Simulation summary

With HSE06 hybrid DFT, we obtain for W_Hf in monoclinic hafnium dioxide (total magnetic moment 2 μB for q = -2 and 1 μB for q = -3, metastable configuration at q = -2) (remark: one charge is never the lowest (negative U); the same atoms are lower as another defect; the carrier changes its orbital on the way; one vibration describes it poorly; such barriers missed their lab check, and real ones can be far lower) a classical capture barrier from the configuration-coordinate curves (electron capture at charge -2) of 0.47 eV.
Calculations on a vacancy of C next to a vacancy of C in 4H-SiC [P63mc] (on the quasi-cubic site of C and the quasi-cubic site of C, net spin 1 μB at charge -1 and 0 μB at charge -2) with HSE06 hybrid DFT (remark: such barriers missed their lab check, and real ones can be far lower) yield a classical capture barrier from the configuration-coordinate curves (electron capture at charge -1) of 0.00 eV and a Marcus capture barrier (electron capture at charge -1) of 0.00 eV.
With HSE06 hybrid DFT, we obtain for V_O in hexagonal lanthanum(III) oxide [P-3m1] (6-fold La-coordinated O site, mean distance 2.73 Å, total magnetic moment 1 μB for q = +1 and 0 μB for q = 0) (remark: such barriers missed their lab check, and real ones can be far lower) a classical capture barrier from the configuration-coordinate curves (electron capture at charge +1) of 0.09 eV and a Marcus capture barrier (electron capture at charge +1) of 0.08 eV.
With HISS, we obtain for Ir on Si's site in alpha-quartz SiO2 [P3221] (net spin 3 μB at charge 0 and 2 μB at charge -1, in a metastable form at charge -1) (remark: from an extrapolated curve; such barriers missed their lab check, and real ones can be far lower) a classical capture barrier from the configuration-coordinate curves (electron capture at charge 0) of 2.49 eV.
With HSE06 hybrid DFT, we obtain for interstitial F in InGaZnO4 [P2/m] (with its cations ordered, net spin 1 μB at charge 0 and 0 μB at charge -1) (remark: the carrier changes its orbital on the way; one vibration describes it poorly; such barriers missed their lab check, and real ones can be far lower) a classical capture barrier from the configuration-coordinate curves (electron capture at charge 0) of 0.01 eV.
With HSE06 hybrid DFT, we obtain for Si_Zr in monoclinic zirconium oxide [P21/c] (total magnetic moment 0 μB for q = 0 and 1 μB for q = -1, metastable configuration at q = 0) (remark: from an extrapolated curve; such barriers missed their lab check, and real ones can be far lower) a classical capture barrier from the configuration-coordinate curves (electron capture at charge 0) of 0.25 eV and a Marcus capture barrier (electron capture at charge 0) of 0.15 eV.
Calculations on the Te_Si–Au_Si complex in silicon-I (net spin moment: 2 μB for charge +1, 1 μB for charge 0) with HSE06 hybrid DFT (remark: the spin is unsure; from an extrapolated curve; such barriers missed their lab check, and real ones can be far lower) yield a classical capture barrier from the configuration-coordinate curves (electron capture at charge +1) of 0.49 eV and a classical capture barrier from the configuration-coordinate curves (hole capture at charge 0) of 0.17 eV.
Calculations on Zr_Al in w-aluminum nitride (net spin moment: 0 μB for charge +1, 1 μB for charge 0) with r2SCAN meta-GGA (remark: from an extrapolated curve; such barriers missed their lab check, and real ones can be far lower) yield a classical capture barrier from the configuration-coordinate curves (electron capture at charge +1) of 0.00 eV.